First-principles data

[G0W0@ωB97X-D3(BJ)//ωB97X-D3(BJ)] gaseous SiH(OEt)2, name: diethoxohydridosilicon (remark: not checked against measurements): binding energy of occupied level 1, counted from the highest, with levels of like energy grouped = 7.9 eV, binding energy of occupied level 2, counted from the highest, with levels of like energy grouped = 10.8 eV, binding energy of occupied level 3, counted from the highest, with levels of like energy grouped = 11.0 eV, binding energy of occupied level 4, counted from the highest, with levels of like energy grouped = 11.4 eV, binding energy of occupied level 5, counted from the highest, with levels of like energy grouped = 11.6 eV, binding energy of occupied level 6, counted from the highest, with levels of like energy grouped = 11.8 eV